{"compound": "amorphous indium zinc oxide with an atomic In:Zn ratio of 2:1", "system": "In atom (bonded to 5 O at 2.10 to 2.28 Å), defect-free, quenched sample 1", "method": "LAK on r2SCAN geometries", "remark": "such values missed their lab check, which had only other elements; a learned potential made the glass", "C_Q(¹¹⁵In) [MHz]": 287}
{"compound": "amorphous indium gallium oxide with an atomic In:Ga ratio of 1:2", "system": "In atom (bonded to 5 O; 3.31 Å from the defect) at an O vacancy (charge 0; the missing O was bonded to 1 In and 2 Ga; nearest metals Ga at 1.6 Å, Ga at 1.7 Å, In at 2.2 Å, In at 3.3 Å and Ga at 3.5 Å)", "method": "r2SCAN meta-GGA", "remark": "such values missed their lab check, which had only other elements; a learned potential made the glass", "C_Q(¹¹⁵In) [MHz]": -182, "EFG tensor asymmetry": 0.51}
{"compound": "amorphous indium gallium oxide with an atomic In:Ga ratio of 3:1", "system": "In atom (bonded to 6 O at 2.06 to 2.30 Å), defect-free, quenched sample 2", "method": "r2SCAN with semicore states", "remark": "such values missed their lab check, which had only other elements; a learned potential made the glass", "C_Q(¹¹⁵In) [MHz]": 227}
{"compound": "a-InGaZnO4", "system": "In atom (bonded to 6 O; 3.94 Å from the defect) at an O vacancy holding one H (charge +1; as H on metal; the missing O was bonded to 2 In and 2 Zn; nearest metals Zn at 1.9 Å, In at 2.0 Å, In at 2.4 Å, Zn at 2.5 Å and Zn at 3.8 Å)", "method": "LAK on r2SCAN geometries", "remark": "such values missed their lab check, which had only other elements; a learned potential made the glass", "C_Q(¹¹⁵In) [MHz]": -105}
{"compound": "a-InGaZnO (In:Ga:Zn = 2:1:3)", "system": "In atom (bonded to 5 O at 2.05 to 2.21 Å), defect-free, quenched sample 1", "method": "r2SCAN with semicore states", "remark": "such values missed their lab check, which had only other elements; a learned potential made the glass; the sign means little, as η is near 1", "C_Q(¹¹⁵In) [MHz]": 312}
{"compound": "a-InGaZnO (In:Ga:Zn = 2:1:2)", "system": "In atom (bonded to 6 O; 3.31 Å from the defect) at an O vacancy holding two H (charge 0; as two H on metals; the missing O was bonded to 2 In, 1 Ga and 1 Zn; nearest metals Zn at 1.9 Å, In at 2.2 Å, Ga at 2.3 Å, In at 2.6 Å and Zn at 3.1 Å)", "method": "HSE06 on r2SCAN geometries", "remark": "such values missed their lab check, which had only other elements; a learned potential made the glass; includes a lasting rearrangement of the glass", "C_Q(¹¹⁵In) [MHz]": -146}
{"compound": "a-InGaZnO (In:Ga:Zn = 4:2:3)", "system": "In atom (bonded to 6 O at 2.15 to 2.27 Å), defect-free, quenched sample 1", "method": "HSE06 on r2SCAN geometries", "remark": "such values missed their lab check, which had only other elements; a learned potential made the glass", "C_Q(¹¹⁵In) [MHz]": -140}
{"compound": "a-In2O3", "system": "In atom (bonded to 5 O; 2.80 Å from the defect) at interstitial H (charge -1; as H on metal; nearest metals In at 1.9 Å, In at 2.0 Å, In at 2.8 Å, In at 2.8 Å and In at 3.1 Å)", "method": "HSE06 on r2SCAN geometries", "remark": "such values missed their lab check, which had only other elements; a learned potential made the glass; usually not the lowest form at this charge; includes a lasting rearrangement of the glass", "C_Q(¹¹⁵In) [MHz]": 353}
{"compound": "a-InGaZnO (In:Ga:Zn = 2:1:1)", "system": "In atom (bonded to 5 O; 3.65 Å from the defect) at an O vacancy holding one H (charge +1; as H on metal; the missing O was bonded to 1 In and 2 Ga; nearest metals Ga at 1.8 Å, In at 2.0 Å, Ga at 2.7 Å, Zn at 3.2 Å and In at 3.3 Å)", "method": "LAK on r2SCAN geometries", "remark": "such values missed their lab check, which had only other elements; a learned potential made the glass", "C_Q(¹¹⁵In) [MHz]": 261}
{"compound": "a-InGaZnO (In:Ga:Zn = 10:1:1)", "system": "In atom (bonded to 5 O; 3.64 Å from the defect) at interstitial H (charge +1; as a hydroxyl; nearest metals In at 2.7 Å, In at 2.7 Å, In at 2.8 Å, In at 2.8 Å and In at 2.9 Å)", "method": "HSE06 on r2SCAN geometries", "remark": "such values missed their lab check, which had only other elements; a learned potential made the glass", "C_Q(¹¹⁵In) [MHz]": 196}
{"compound": "a-InGaZnO (In:Ga:Zn = 5:1:3)", "system": "In atom (bonded to 6 O; 2.59 Å from the defect) at interstitial H (charge +1; as a hydroxyl; nearest metals Zn at 2.3 Å, In at 2.6 Å, In at 2.7 Å, In at 2.7 Å and Zn at 3.0 Å)", "method": "LAK on r2SCAN geometries", "remark": "such values missed their lab check, which had only other elements; a learned potential made the glass", "C_Q(¹¹⁵In) [MHz]": 73}
{"compound": "a-InGaZnO (In:Ga:Zn = 4:1:1)", "system": "In atom (bonded to 6 O; 3.66 Å from the defect) at an O vacancy holding one H (charge -1; as H on metal; the missing O was bonded to 3 In and 1 Zn; nearest metals Zn at 1.6 Å, In at 2.1 Å, In at 2.2 Å, In at 3.6 Å and In at 3.7 Å)", "method": "LAK on r2SCAN geometries", "remark": "such values missed their lab check, which had only other elements; a learned potential made the glass; it may ionize in a larger cell; metals trap two of the electrons, and in HSE06 such forms are almost never as stable as charge +1; includes a lasting rearrangement of the glass; the sign means little, as η is near 1", "C_Q(¹¹⁵In) [MHz]": -139}
{"compound": "a-InGaZnO (In:Ga:Zn = 1:3:2)", "system": "In atom (bonded to 5 O at 2.09 to 2.19 Å), defect-free, quenched sample 2", "method": "LAK on r2SCAN geometries", "remark": "such values missed their lab check, which had only other elements; a learned potential made the glass; the sign means little, as η is near 1", "C_Q(¹¹⁵In) [MHz]": -93}
{"compound": "amorphous indium zinc oxide with an atomic In:Zn ratio of 1:1", "system": "In atom (bonded to 6 O; 3.12 Å from the defect) at interstitial H (charge -1; as H on metal; nearest metals Zn at 1.7 Å, Zn at 1.8 Å, In at 2.8 Å, Zn at 2.9 Å and Zn at 3.1 Å)", "method": "r2SCAN meta-GGA", "remark": "such values missed their lab check, which had only other elements; a learned potential made the glass; usually not the lowest form at this charge", "C_Q(¹¹⁵In) [MHz]": 226, "EFG tensor asymmetry": 0.76}
{"compound": "amorphous indium gallium oxide with an atomic In:Ga ratio of 1:1", "system": "In atom (bonded to 6 O; 2.50 Å from the defect) at interstitial H (charge -1; as a hydroxyl; nearest metals In at 2.4 Å, In at 2.5 Å, Ga at 2.8 Å, In at 2.9 Å and In at 3.0 Å)", "method": "LAK on r2SCAN geometries", "remark": "such values missed their lab check, which had only other elements; a learned potential made the glass; it may ionize in a larger cell; metals trap two of the electrons, and in HSE06 such forms are almost never as stable as charge +1; includes a lasting rearrangement of the glass", "C_Q(¹¹⁵In) [MHz]": -115}
{"compound": "amorphous In-Ga-Zn oxide (In:Ga:Zn = 2:2:1)", "system": "In atom (bonded to 5 O at 2.08 to 2.17 Å), defect-free, quenched sample 6", "method": "r2SCAN meta-GGA", "remark": "such values missed their lab check, which had only other elements; a learned potential made the glass", "C_Q(¹¹⁵In) [MHz]": 178, "EFG tensor asymmetry": 0.48}
{"compound": "amorphous indium zinc oxide with an atomic In:Zn ratio of 1:2", "system": "In atom (bonded to 6 O; 2.58 Å from the defect) at interstitial H (charge -1; as a hydroxyl; nearest metals Zn at 2.4 Å, Zn at 2.5 Å, In at 2.6 Å, In at 2.6 Å and In at 2.8 Å)", "method": "LAK on r2SCAN geometries", "remark": "such values missed their lab check, which had only other elements; a learned potential made the glass; it may ionize in a larger cell; metals trap two of the electrons, and in HSE06 such forms are almost never as stable as charge +1; includes a lasting rearrangement of the glass", "C_Q(¹¹⁵In) [MHz]": -129}
{"compound": "a-InGaZnO (In:Ga:Zn = 5:1:6)", "system": "In atom (bonded to 6 O; to 5 O without the defect; 2.94 Å from the defect) at an O vacancy holding two H (charge +2; as one H on metal and a hydroxyl; the missing O was bonded to 3 In; nearest metals In at 2.0 Å, In at 2.3 Å, In at 2.6 Å, In at 2.9 Å and In at 3.3 Å)", "method": "r2SCAN meta-GGA", "remark": "such values missed their lab check, which had only other elements; a learned potential made the glass", "C_Q(¹¹⁵In) [MHz]": -196, "EFG tensor asymmetry": 0.34}
{"compound": "a-InGaZnO (In:Ga:Zn = 3:1:1)", "system": "In atom (bonded to 5 O; to 6 O without the defect; 2.99 Å from the defect) at interstitial H (charge -1; as a hydroxyl; nearest metals Ga at 2.3 Å, In at 2.5 Å, In at 2.5 Å, In at 2.8 Å and Ga at 2.9 Å)", "method": "HSE06 on r2SCAN geometries", "remark": "such values missed their lab check, which had only other elements; a learned potential made the glass; it may ionize in a larger cell; metals trap two of the electrons, and in HSE06 such forms are almost never as stable as charge +1; includes a lasting rearrangement of the glass", "C_Q(¹¹⁵In) [MHz]": 310}
{"compound": "a-InGaZnO (In:Ga:Zn = 1:3:6)", "system": "In atom (bonded to 5 O at 2.08 to 2.63 Å), defect-free, quenched sample 2", "method": "r2SCAN with semicore states", "remark": "such values missed their lab check, which had only other elements; a learned potential made the glass", "C_Q(¹¹⁵In) [MHz]": 278}
{"compound": "a-InGaZnO (In:Ga:Zn = 3:1:2)", "system": "In atom (bonded to 4 O; 3.01 Å from the defect) at interstitial H (charge +1; as a hydroxyl; nearest metals Ga at 2.4 Å, In at 2.6 Å, In at 2.6 Å, Zn at 2.7 Å and In at 2.8 Å)", "method": "LAK on r2SCAN geometries", "remark": "such values missed their lab check, which had only other elements; a learned potential made the glass", "C_Q(¹¹⁵In) [MHz]": 218}